DFT results

r2SCAN+rVV10 run on OH-covered bixbyite Y₂O₃(111), bridging OH site density 3.1 per nm², reaction O-H* + TiCl4 → O-TiCl3* + HCl (first ligand exchange), surface supercell of 1.94 nm² finished: TS distance between the H and Cl atoms that become bonded = 1.42 angstrom, TS distance between the Ti and O atoms that become bonded = 1.75 angstrom, d(O–H) at the TS (bond cleaved) = 1.43 angstrom, d(Ti–Cl) at the TS (bond cleaved) = 2.84 angstrom, lower-bound estimate of the transition structure's imaginary frequency = 257 cm⁻¹
r2SCAN+rVV10 run on α-cristobalite SiO2(101) with 4.9 single silanols per nm², reaction Ge-O-H* + ZrCl4 → Ge-O-ZrCl3* + HCl (next cycle's ligand exchange; following O-H* + GeCl4 → O-GeCl3* + HCl and then O-GeCl3* + H2O → O-GeCl2(OH)* + HCl and then O-GeCl2(OH)* + H2O → O-GeCl(OH)2* + HCl and then O-GeCl(OH)2* + H2O → O-Ge(OH)3* + HCl; the grafted Ge is bonded to one O of the surface), 1.63 nm² cell finished: saddle-point distance R(H···Cl) of the bond formed in the reaction = 1.40 angstrom, saddle-point distance R(Zr···O) of the bond formed in the reaction = 2.08 angstrom, TS bond length of the scissile O-H bond = 1.50 angstrom, TS bond length of the scissile Zr-Cl bond = 2.72 angstrom, lower bound on the imaginary barrier frequency ω‡ = 398 cm⁻¹
r2SCAN+rVV10 run on otherwise clean GaP(001)(2×4) terminated by heterodimers, reaction PH3(g) + Cl* → PH2* + HCl(g) (exchange with a surface group; the molecule's H atom bonds to the surface group's Cl atom, and the rest of the molecule stays on the surface) at a surface Ga atom, hydrogen attached to an adjacent phosphorus atom, in-plane cell area 2.36 nm² finished: saddle-point distance R(H···Cl) of the bond formed in the reaction = 1.38 angstrom, TS bond length of the scissile P-H bond = 2.11 angstrom, TS bond length of the scissile Ga-Cl bond = 2.84 angstrom
r2SCAN+rVV10 run on hydroxylated C-type (bixbyite) In₂O₃(111) with 3.4 bridging OH per nm², reaction O-H* + SiCl4 → O-SiCl3* + HCl (first ligand exchange), simulation cell of area 1.78 nm² (remark: the saddle covers only a later part of the step) finished: saddle-point distance R(H···Cl) of the bond formed in the reaction = 1.42 angstrom, saddle-point distance R(Si···O) of the bond formed in the reaction = 1.59 angstrom, TS bond length of the scissile O-H bond = 1.42 angstrom, TS bond length of the scissile Si-Cl bond = 3.78 angstrom